Calculations on an O atom (bonded to 2 Ga and 1 Zn at 1.86 to 1.92 Å) in low-density amorphous structure of InGaZnO4 at 5.53 grams per cubic centimetre (defect-free quenched configuration #3) with LAK on r²SCAN geometries (remark: such values missed their lab check; a learned potential made the glass) yield a C_Q (e²qQ/h) of ¹⁷O of 4.42 MHz.